We ran DFT (PBEsol) on a (11-20)-oriented Al2Cu2Ga surface (P3m1) (thickness t = 8.2 Å) and found that its γ_surf is 1.0 J m⁻².
We ran PBE+D3(BJ) on BiSbTe3 (R3m) and found that its elastic tensor component C44 is 35.81 GPa and its ν_H is 0.239.